compound; space group; system; method; result
In3GaAs2Sb2; C2/m; -; r²SCAN; DOS within ~0.2 eV of EF 0.425 states/eV per atom
epsilon-Fe₃Ge (10-11) surface; -; t_film = 9.0 Å; optPBE-vdW; "DOS within ~0.2 eV of EF 0.893 states/eV per atom; spin polarization around the Fermi energy -23.05 %; maximum spin magnetic moment on a single atom 2.387 μB"
rock salt AmP (110) surface; -; t_film = 11.9 Å; HSEsol; "DOS within ~0.2 eV of EF 0.285 states/eV per atom; spin polarization around the Fermi energy 99.86 %; maximum spin magnetic moment on a single atom 5.965 μB"
AgZn₄; I4/m; -; GGA-PBEsol; DOS within ~0.2 eV of EF 0.281 states/eV per atom
LaIr₂Ge₂ (100) surface; P4/nmm; t_film = 8.5 Å; GGA-PBEsol; DOS within ~0.2 eV of EF 0.508 states/eV per atom
Y2PtTe; -; (11-20) film, about 10 Å thick (on the ordered crystal's own axes); HSE; DOS within ~0.2 eV of EF 0.434 states/eV per atom
CaPd₂GaGe (100) surface; P4/nmm; t_film = 4.2 Å; r²SCAN; DOS within ~0.2 eV of EF 0.516 states/eV per atom
NiAu₅Cu₆ (010) surface; Cmmm; t_film = 17.5 Å; r2SCAN+rVV10; DOS within ~0.2 eV of EF 0.279 states/eV per atom